Calculations on monoclinic Ca4PdAu (C2/c) with r²SCAN yield a real part of the dielectric function at 633 nm of -9.9 and an imaginary part of the dielectric constant at a wavelength of 633 nm of 8.2.

Calculations on tetragonal Ca4Mg3Ga (P4/mmm) with r²SCAN yield a real part of the dielectric function at 633 nm of -8.0 and an imaginary part of the dielectric constant at a wavelength of 633 nm of 9.9.

Calculations on orthorhombic La4MgAg3 (Pmmm) with r²SCAN yield a real part of the dielectric function at 633 nm of -4.3 and an imaginary part of the dielectric constant at a wavelength of 633 nm of 14.

With r2SCAN+rVV10, we obtain for orthorhombic Hg·NH3 (Aem2) a real part of the dielectric function at 633 nm of 14 and an imaginary part of the dielectric constant at a wavelength of 633 nm of 3.9.

With r2SCAN+rVV10, we obtain for orthorhombic Cu2HgGeTe2Se2 (Fmm2) a real part of the dielectric function at 633 nm of 8.7 and an imaginary part of the dielectric constant at a wavelength of 633 nm of 7.3.

With r²SCAN, we obtain for monoclinic Y6PtAs2Se3 (C2/m) a real part of the dielectric function at 633 nm of 2.5 and an imaginary part of the dielectric constant at a wavelength of 633 nm of 4.9.

With r²SCAN, we obtain for rhombohedral ScO (R-3m) a real part of the dielectric function at 633 nm of -2.5 and an imaginary part of the dielectric constant at a wavelength of 633 nm of 9.7.

With r²SCAN, we obtain for orthorhombic CaY3Au2 (Pmc21) a real part of the dielectric function at 633 nm of -2.2 and an imaginary part of the dielectric constant at a wavelength of 633 nm of 15.

Calculations on Ta5Ni (C2/m) with r²SCAN yield a real part of the dielectric function at 633 nm of -8.9 and an imaginary part of the dielectric constant at a wavelength of 633 nm of 28.

Calculations on monoclinic BaZn3Al3 (P21/m) with r²SCAN yield a real part of the dielectric function at 633 nm of -9.3 and an imaginary part of the dielectric constant at a wavelength of 633 nm of 29.

Calculations on tetragonal ScMg4Ga5 (P4/mmm) with r²SCAN yield a real part of the dielectric function at 633 nm of -19 and an imaginary part of the dielectric constant at a wavelength of 633 nm of 16.

Calculations on tetragonal SrMgZnIn2 (I4mm) with r²SCAN yield a real part of the dielectric function at 633 nm of -4.7 and an imaginary part of the dielectric constant at a wavelength of 633 nm of 17.

Calculations on monoclinic AgTeSe3 (C2/m) with r2SCAN+rVV10 yield a real part of the dielectric function at 633 nm of 18 and an imaginary part of the dielectric constant at a wavelength of 633 nm of 31.

Calculations on cubic MgRhSb (F-43m) with r²SCAN yield a real part of the dielectric function at 633 nm of -2.1 and an imaginary part of the dielectric constant at a wavelength of 633 nm of 7.4.

Calculations on Sn2BiSb (R-3m) with r2SCAN+rVV10 yield a real part of the dielectric function at 633 nm of -39 and an imaginary part of the dielectric constant at a wavelength of 633 nm of 17.

Calculations on tetragonal Sr2Au4Ga3Bi (P-4m2) with r²SCAN yield a real part of the dielectric function at 633 nm of -8.2 and an imaginary part of the dielectric constant at a wavelength of 633 nm of 16.

With r²SCAN, we obtain for rhombohedral Zr3N2 (R-3c) a real part of the dielectric function at 633 nm of 0.85 and an imaginary part of the dielectric constant at a wavelength of 633 nm of 13.

Calculations on rhombohedral Sc2BiSe (R3m) with r²SCAN yield a real part of the dielectric function at 633 nm of 5.9 and an imaginary part of the dielectric constant at a wavelength of 633 nm of 17.

Calculations on monoclinic TiPt2Zn2 (C2/m) with r²SCAN yield a real part of the dielectric function at 633 nm of 3.3 and an imaginary part of the dielectric constant at a wavelength of 633 nm of 25.

With r²SCAN, we obtain for Pt6Cu5Au (Immm) a real part of the dielectric function at 633 nm of -12 and an imaginary part of the dielectric constant at a wavelength of 633 nm of 18.

With r²SCAN, we obtain for tetragonal CrMn2Ni (P4/mmm) a real part of the dielectric function at 633 nm of 4.9 and an imaginary part of the dielectric constant at a wavelength of 633 nm of 16.

With r²SCAN, we obtain for orthorhombic Y2Pd3 (Cmce) a real part of the dielectric function at 633 nm of 1.6 and an imaginary part of the dielectric constant at a wavelength of 633 nm of 15.

Calculations on monoclinic Y2PtAu (P21/m) with r²SCAN yield a real part of the dielectric function at 633 nm of -6.1 and an imaginary part of the dielectric constant at a wavelength of 633 nm of 10.

With r²SCAN, we obtain for Nb12Pd3In (Pmmm) a real part of the dielectric function at 633 nm of -7.7 and an imaginary part of the dielectric constant at a wavelength of 633 nm of 32.